Crystal, Symmetry, Functional, Result
NaIrH2Cl8, C2/m, r²SCAN+rVV10 shifted to the HSE06 gap, refractive index in the long-wavelength limit 2.24; ε_∞ 5.02; n(589 nm) 2.05; optical anisotropy Δn in the long-wavelength limit 0.362; Δn(589 nm) 0.682; lowest photon energy with direct absorption coefficient α_dir ≥ 1 μm⁻¹ 1.36 eV
TlVSbCl₆, P312, r²SCAN+U+rVV10 shifted to the HSE06 gap, refractive index in the long-wavelength limit 1.99; ε_∞ 3.97; n(589 nm) 2.08; optical anisotropy Δn in the long-wavelength limit 0.027; Δn(589 nm) 0.031; reciprocal dispersive power 14
FrEuPS₄, P2₁/m, r²SCAN+rVV10 shifted to the HSE06 gap, refractive index in the long-wavelength limit 2.10; ε_∞ 4.40; n(589 nm) 2.23; optical anisotropy Δn in the long-wavelength limit 0.067; Δn(589 nm) 0.132; lowest photon energy with direct absorption coefficient α_dir ≥ 1 μm⁻¹ 2.32 eV
Na₂CuRhF₈, P1̄, r²SCAN shifted to the HSE06 gap, refractive index in the long-wavelength limit 1.59; ε_∞ 2.52; n(589 nm) 1.63; optical anisotropy Δn in the long-wavelength limit 0.127; Δn(589 nm) 0.146; lowest photon energy with direct absorption coefficient α_dir ≥ 1 μm⁻¹ 2.49 eV
YbMgNiH4, P213, r²SCAN shifted to the HSE06 gap + SOC, refractive index in the long-wavelength limit 2.85; ε_∞ 8.10; n(589 nm) 4.24; lowest photon energy with direct absorption coefficient α_dir ≥ 1 μm⁻¹ 2.13 eV; calculated absorption edge offset above E_g 0.17 eV; lowest photon energy with direct absorption coefficient α_dir ≥ 10 μm⁻¹ 2.14 eV
PrHo3S6, P21/m, r²SCAN shifted to the HSE06 gap, refractive index in the long-wavelength limit 2.50; ε_∞ 6.23; n(589 nm) 2.67; optical anisotropy Δn in the long-wavelength limit 0.025; Δn(589 nm) 0.036; lowest photon energy with direct absorption coefficient α_dir ≥ 1 μm⁻¹ 2.46 eV
Sr₂AcGaO₅, I4/mcm, r²SCAN shifted to the HSE06 gap, refractive index in the long-wavelength limit 1.92; ε_∞ 3.70; n(589 nm) 1.95; optical anisotropy Δn in the long-wavelength limit 0.016; Δn(589 nm) 0.018; reciprocal dispersive power 44
ordered Ba₀.₇₅Sr₀.₂₅Te, Cmmm, r²SCAN shifted to the HSE06 gap + SOC, refractive index in the long-wavelength limit 2.33; ε_∞ 5.45; n(589 nm) 2.56; optical anisotropy Δn in the long-wavelength limit 0.002; Δn(589 nm) 0.003; lowest photon energy with direct absorption coefficient α_dir ≥ 1 μm⁻¹ 2.46 eV
AgBi₅Te₈, F4̄3m, r²SCAN+rVV10 shifted to the HSE06 gap, refractive index in the long-wavelength limit 3.92; ε_∞ 15.4; n(589 nm) 5.00; lowest photon energy with direct absorption coefficient α_dir ≥ 1 μm⁻¹ 1.41 eV; calculated absorption edge offset above E_g 0.26 eV; lowest photon energy with direct absorption coefficient α_dir ≥ 10 μm⁻¹ 1.53 eV
Li₂Tl₃MoF₉, P3̄m1, r²SCAN+U shifted to the HSE06 gap, refractive index in the long-wavelength limit 1.81; ε_∞ 3.29; n(589 nm) 1.86; optical anisotropy Δn in the long-wavelength limit 0.035; Δn(589 nm) 0.049; lowest photon energy with direct absorption coefficient α_dir ≥ 1 μm⁻¹ 2.78 eV
MnMoN₂, Pbcm, r²SCAN shifted to the HSE06 gap, refractive index in the long-wavelength limit 3.78; ε_∞ 14.3; n(589 nm) 4.70; optical anisotropy Δn in the long-wavelength limit 0.285; Δn(589 nm) 0.584; lowest photon energy with direct absorption coefficient α_dir ≥ 1 μm⁻¹ 1.80 eV
C12H11Cl2N5O2, P-1, r²SCAN+rVV10 shifted to the HSE06 gap, refractive index in the long-wavelength limit 1.78; ε_∞ 3.15; n(589 nm) 1.83; optical anisotropy Δn in the long-wavelength limit 0.384; Δn(589 nm) 0.462; reciprocal dispersive power 17
K₂LaYTe₄, P2/m, r²SCAN shifted to the HSE06 gap + SOC, refractive index in the long-wavelength limit 2.47; ε_∞ 6.08; n(589 nm) 2.80; optical anisotropy Δn in the long-wavelength limit 0.169; Δn(589 nm) 0.320; lowest photon energy with direct absorption coefficient α_dir ≥ 1 μm⁻¹ 2.50 eV
Tl₂ThSnTe₄, P2/m, r²SCAN+rVV10 shifted to the HSE06 gap, refractive index in the long-wavelength limit 3.51; ε_∞ 12.3; n(589 nm) 5.06; optical anisotropy Δn in the long-wavelength limit 0.134; Δn(589 nm) 0.843; lowest photon energy with direct absorption coefficient α_dir ≥ 1 μm⁻¹ 1.70 eV
(H₃O)Cr(H₅O₂)F₅·2H₂O, Pc, r²SCAN+U+rVV10 shifted to the HSE06 gap, refractive index in the long-wavelength limit 1.44; ε_∞ 2.07; n(589 nm) 1.45; optical anisotropy Δn in the long-wavelength limit 0.030; Δn(589 nm) 0.030; reciprocal dispersive power 85
TaTe₄I, P1̄, r²SCAN shifted to the HSE06 gap + SOC, refractive index in the long-wavelength limit 4.11; ε_∞ 16.9; n(589 nm) 3.69; optical anisotropy Δn in the long-wavelength limit 0.961; Δn(589 nm) 2.527; lowest photon energy with direct absorption coefficient α_dir ≥ 1 μm⁻¹ 0.68 eV